DFT results

Cl occupying the oxygen site in underdense a-InGaZnO4 (ρ = 5.53 g cm⁻³), E_F at the CB minimum, chemical potentials set to half the Cl2 and O2 energies, oxygen site previously 1.85 Å from Ga, 1.93 Å from Zn and 2.14 Å from In
functional: HSE06 (relaxed in HSE06)
remark: a learned potential made the glass; not checked against measurements; one site in one model; the ion has left its site, so it's more like an interstitial near a neutral vacancy; includes a lasting rearrangement of the glass
energy required to form the defect in charge state -1: 1.56 eV

Sb on B's site in free-standing monolayer h-BN
functional: r²SCAN+rVV10
remark: the conduction band edge is a weakly bound state; such values missed their lab check
trap depth E_c − E_t (1-/0): 0.26 eV

fcc copper, manganese-vacancy complex (V_Cu–Mn_Cu), at the lowest point of the migration energy curve
functional: r²SCAN
m_loc (solute): 4.0 Bohr magnetons
change in total magnetic moment due to the defect: 4.5 Bohr magnetons

the aqueous cleavage of the Sc-N bond of Sc(OH)2(H2O)-NHSc(OH)2(H2O) (a cluster model of ScN) by OH⁻, 3 further explicit waters, etchant at 1 mol/L, hydrolysis
functional: PBE0-D3(BJ)/SMD//B3LYP-D4
remark: this method missed its lab check; the change with temperature is unreliable; the metal has fewer neighbors than in many solids, so may react far more easily than its film; the metal may hold too few waters; ωB97M-V's barriers on metals are below measured ones; forms with a further bridge, which can be much lower, were left out
log₁₀(k_TST/s⁻¹) per bond (80 °C, [etchant] = 1 M): 7.6